First-principles data

- Ba2ZnAsP (space group Ima2): HSE06 hybrid DFT average distance from P to its 2 nearest neighbors 2.515 angstrom
- Ba<sub>3</sub>In<sub>2</sub>P<sub>4</sub> (space group C2/c): r2SCAN meta-GGA average distance from P to its 2 nearest neighbors 2.611 angstrom
- Ga2B2AsPSb2 (space group C2): HSE06 hybrid DFT average distance from P to its 2 nearest neighbors 2.010 angstrom, average distance from As to its 2 nearest neighbors 2.148 angstrom